Compound  Space group  Case  Functional  WF [eV]
Zr₂CN  #166  (112̄0) surface plane, d_slab = 8.2 Å  PBE  3.08